Crystal, Space group, Case, Theory, Remark, Result
tetragonal CaPd4In2(100) surface, "I4/mcm, tetragonal", thickness t = 7.9 Å, PET-OMat-S (machine-learned potential), -, γ_surf 1.03 J m⁻²
tetragonal VNi(100) surface, "P4/nmm, tetragonal", thickness t = 8.8 Å, PBEsol, -, electronic DOS in a window of about ±0.2 eV centered on the Fermi energy 1.282 states/eV per atom
rhombohedral strontium orthovanadate (Sr3V2O8), "R-3m, rhombohedral", "Ce_Sr (6-fold site), 1 of 6 replaced", PBEsol, -, a 5.579 Å; cell parameter along the c axis 19.93 Å; avg. dopant–NN distance (6 neighbors) 2.492 Å; volumetric strain based on volume per atom -0.718 %
SrCa2LaRu, P4/mmm, "neutral La-on-Ru antisite, 30-atom cell", r2SCAN, -, electronic DOS in a window of about ±0.4 eV centered on the Fermi energy 0.831 states/eV per atom
orthorhombic C2N2H5Cl, "Cmc21, orthorhombic", "2D form, 3 monolayers", rSCAN, doubtful, electron affinity χ 3.87 eV
Ba2AlTaO6, R-3m, "Cd substituting for Al (site 1 of 2), 1 in 4", r2SCAN, doubtful, substitutional energy 6.72 eV
CaMg2AsSb, P3m1, "(11-20) surface, 6.7 Å film", LDA, -, ionisation energy 4.70 eV
YbPtSb, F-43m, "neutral Pt-on-Yb antisite, 24-atom cell, from the pure elements", HSE06, doubtful: it includes the strain energy of another functional's geometry, ΔEf 2.38 eV